Computed values

RPBE ΔSCF on r2SCAN+rVV10 geometries run on bare Co(0001) surface, surface Co atom (bonded to 9 Co, and to Cl and W of the adsorbate; 0.1 Å above the adsorbate-free surface's top heavy atom; one of 4 alike) beside reacted WCl6 (split into Cl4W (on Co) and 2 × Cl (on Co)), adsorbed at a surface density of 1.19 × 10¹⁴ per cm² (remark: its lab check passed, but had no case like this; its calibration, in a metal, may not carry over; other products may be lower; about the mean of a spin-split line) finished: Co 2p3/2 binding energy (referenced to the Fermi level, calibrated to one measured line) = 778.08 eV